First-principles data

DFT-HSE06 run on ordered Hf0.5Ti0.5As0.5P0.5 in P63mc, neutral native titanium interstitial (Ti(i)), 32-atom supercell, elemental reference states (remark: doubtful: it includes the strain energy of another functional's geometry) finished: defect formation energy = 1.64 eV
rSCAN run on Ti3NbGe5Si3 in P2, neutral germanium vacancy (VGe) (next to 8 Ge, 2 Nb, 1 Si and 3 Ti), 36-atom supercell, elemental reference states (remark: doubtful: it includes the strain energy of another functional's geometry) finished: defect formation energy = 1.59 eV